Mg3RhGa2 in Immm / optB86b-vdW / average DOS within approximately ±0.2 eV of the Fermi level: 0.457 states/eV per atom
NiCu8 in I4/mmm / DFT-PBEsol / average DOS within approximately ±0.2 eV of the Fermi level: 0.344 states/eV per atom / isotropic shear modulus μ (Hill approximation): 65.94 GPa / aggregate Young's modulus Y (VRH): 175.8 GPa / C11: 284.4 GPa / C12: 88.23 GPa / C13: 154.3 GPa
ReGa in P213 / DFT (LDA) / average DOS within approximately ±0.2 eV of the Fermi level: 0.809 states/eV per atom
AgCo7 in P4/mmm / DFT (LDA) / average DOS within approximately ±0.2 eV of the Fermi level: 1.244 states/eV per atom / spin polarization around the Fermi energy: -72.66 % / largest single-site spin moment (m_max): 1.605 μ_B